crystal	space group	observed	method	shear modulus G [GPa]	modulus of elasticity [GPa]	lateral contraction ratio ν	crystal density [g/cm3]	modulus of hydrostatic compression [GPa]	universal elastic anisotropy (A_U)
ScZn2Sn2	Cmcm	-	r2SCAN meta-GGA	38.0	97.6	0.28	6.98	75.3	0.25
BaAu(SeO3)2	C2/c	-	r2SCAN meta-GGA	12.8	34.4	0.35	5.47	25.8	4.4
Y2AgIn	P4/mmm	-	r2SCAN meta-GGA	32.0	82.8	0.29	6.58	67.0	0.56
RaHfS3	Pm-3m	-	r2SCAN+rVV10	50.5	126	0.25	6.64	83.7	0.19
V4Ru5Pd	P4/mmm, #123	-	r2SCAN meta-GGA	88.0	236	0.34	9.90	244	0.26
Cs2KInSb2	Ibam, #72	-	r2SCAN+rVV10	7.4	19.2	0.29	4.37	15.1	1.2
MgCu8In3	P3m1	-	r2SCAN meta-GGA	46.2	122	0.32	8.43	116	0.03
Y2MnCuC	P4/mmm	-	r2SCAN meta-GGA	60.4	149	0.23	5.48	92.2	0.63
LaPt3S4	Pm-3n	-	r2SCAN meta-GGA	40.6	110	0.35	9.27	126	0.01
CaMg4Sn2	P4_2/mnm, #136	-	r2SCAN meta-GGA	23.3	59.4	0.27	3.51	43.2	0.36
BaCa5Te6	C2/m, #12	-	r2SCAN+rVV10	24.8	61.6	0.24	4.51	39.6	0.73
HfNbTe4	P-3m1	-	r2SCAN+rVV10	22.8	54.6	0.19	7.50	27.7	1.3
La3Mg2Pt3In	Amm2	-	r2SCAN meta-GGA	28.8	77.4	0.34	9.06	80.3	0.28
YZn	Pnma, #62	YZn (Pm-3m): bulk modulus 62 GPa	r2SCAN meta-GGA	32.5	83.2	0.28	5.48	62.3	0.93
Zr3S4	Cmmm, #65	-	r2SCAN meta-GGA	50.6	131	0.29	4.84	103	2.2
Sc2PdSi3	Fmmm	-	r2SCAN meta-GGA	61.5	156	0.27	4.51	104	0.55
MgSi23	Pm-3n	-	r2SCAN meta-GGA	49.7	124	0.24	2.10	80.9	0.02
Zr2CTe	P6_3/mmc, #194	-	r2SCAN meta-GGA	96.3	236	0.22	7.33	142	0.07
La3Au2N	Cmcm, #63	-	r2SCAN meta-GGA	15.5	43.2	0.39	8.72	65.3	3.1
La5InAl5	P-6m2, #187	-	r2SCAN meta-GGA	31.4	79.4	0.26	5.36	55.7	0.33
Y2Rh6C	Fm-3m, #225	-	r2SCAN meta-GGA	86.2	225	0.31	9.95	192	0.20
Tutton salt Cs2Ni(SO4)2·6H2O	-	-	r2SCAN+U	9.9	26.5	0.34	2.90	28.0	0.99
CaIrGe	P4/nmm, #129	-	r2SCAN meta-GGA	51.4	127	0.24	8.34	75.9	0.95
ScCuZn2	F-43m, #216	-	r2SCAN meta-GGA	42.9	113	0.32	6.65	103	1.5